First-principles data

The 155Gd nuclear gamma resonance (NGR) spectrum of K3GdCl6 [P2_1/c] was studied in r²SCAN+rVV10, where its gadolinium isomer shift δIS (rel. to source in SmPd3 matrix) equals 0.51 mm/s, its Gd Mössbauer quadrupole coupling constant e²qQ equals 0.79 mm/s, its gadolinium electric field gradient (Vzz) equals 1.80 ×10²¹ V/m² and its quadrupole asymmetry parameter for gadolinium equals 0.79.

Within r²SCAN, the 155Gd Mössbauer spectrum of GdTcRhSi2 [I-4m2] is found to have a gadolinium isomer shift δIS (rel. to source in SmPd3 matrix) of 0.47 mm/s, a Gd Mössbauer quadrupole coupling constant e²qQ of -7.60 mm/s, a gadolinium electric field gradient (Vzz) of -17.3 ×10²¹ V/m² and a quadrupole asymmetry parameter for gadolinium of 0.00.

Within r²SCAN, the 155Gd nuclear gamma resonance (NGR) spectrum of SrGd2F8 [C2/m] is found to have a gadolinium isomer shift δIS (rel. to source in SmPd3 matrix) of 0.60 mm/s, a Gd Mössbauer quadrupole coupling constant e²qQ of 4.92 mm/s, a gadolinium electric field gradient (Vzz) of 11.2 ×10²¹ V/m² and a quadrupole asymmetry parameter for gadolinium of 0.12.

Within r²SCAN+rVV10, the 155Gd nuclear gamma resonance (NGR) spectrum of GdOBr [P4/nmm] is found to have a gadolinium isomer shift δIS (rel. to source in SmPd3 matrix) of 0.52 mm/s, a Gd Mössbauer quadrupole coupling constant e²qQ of 6.49 mm/s, a gadolinium electric field gradient (Vzz) of 14.7 ×10²¹ V/m² and a quadrupole asymmetry parameter for gadolinium of 0.00.

The 155Gd nuclear gamma resonance (NGR) spectrum of Cs3GdF6 [I4/m] was studied in r²SCAN, where its gadolinium isomer shift δIS (rel. to source in SmPd3 matrix) equals 0.54 mm/s, its Gd Mössbauer quadrupole coupling constant e²qQ equals 0.58 mm/s, its gadolinium electric field gradient (Vzz) equals 1.31 ×10²¹ V/m² and its quadrupole asymmetry parameter for gadolinium equals 0.00.

Within r²SCAN, the 155Gd nuclear gamma resonance (NGR) spectrum of LiGdPtSn [F-43m] is found to have a gadolinium isomer shift δIS (rel. to source in SmPd3 matrix) of 0.35 mm/s, a Gd Mössbauer quadrupole coupling constant e²qQ of -0.04 mm/s, a gadolinium electric field gradient (Vzz) of -0.083 ×10²¹ V/m² and a quadrupole asymmetry parameter for gadolinium of 0.00.

Within r²SCAN, the 155Gd nuclear gamma resonance (NGR) spectrum of GdY3S6 [P2_1/m] is found to have a gadolinium isomer shift δIS (rel. to source in SmPd3 matrix) of 0.61 mm/s, a Gd Mössbauer quadrupole coupling constant e²qQ of -1.64 mm/s, a gadolinium electric field gradient (Vzz) of -3.73 ×10²¹ V/m² and a quadrupole asymmetry parameter for gadolinium of 0.88.

The 155Gd nuclear gamma resonance (NGR) spectrum of Gd3PdAl3Ge2 [P-62m] was studied in r²SCAN, where its gadolinium isomer shift δIS (rel. to source in SmPd3 matrix) equals 0.44 mm/s.

Within r²SCAN, the 155Gd nuclear gamma resonance (NGR) spectrum of Gd2Fe17N3 [R-3m] is found to have a gadolinium isomer shift δIS (rel. to source in SmPd3 matrix) of 0.49 mm/s, a Gd Mössbauer quadrupole coupling constant e²qQ of 5.59 mm/s, a gadolinium electric field gradient (Vzz) of 12.7 ×10²¹ V/m² and a quadrupole asymmetry parameter for gadolinium of 0.00.

The 155Gd nuclear gamma resonance (NGR) spectrum of GdSbAt6 [C2] was studied in r²SCAN+rVV10, where its gadolinium isomer shift δIS (rel. to source in SmPd3 matrix) equals 0.52 mm/s, its Gd Mössbauer quadrupole coupling constant e²qQ equals 0.23 mm/s, its gadolinium electric field gradient (Vzz) equals 0.52 ×10²¹ V/m² and its quadrupole asymmetry parameter for gadolinium equals 0.37.

Within r²SCAN, the 155Gd nuclear gamma resonance (NGR) spectrum of GdMgPd [P-62m] is found to have a gadolinium isomer shift δIS (rel. to source in SmPd3 matrix) of 0.20 mm/s, a Gd Mössbauer quadrupole coupling constant e²qQ of 1.55 mm/s, a gadolinium electric field gradient (Vzz) of 3.52 ×10²¹ V/m² and a quadrupole asymmetry parameter for gadolinium of 0.08.

The 155Gd nuclear gamma resonance (NGR) spectrum of GdY2PtAu2In3 [Amm2] was studied in r²SCAN, where its gadolinium isomer shift δIS (rel. to source in SmPd3 matrix) equals 0.40 mm/s, its Gd Mössbauer quadrupole coupling constant e²qQ equals -1.66 mm/s, its gadolinium electric field gradient (Vzz) equals -3.78 ×10²¹ V/m² and its quadrupole asymmetry parameter for gadolinium equals 0.73.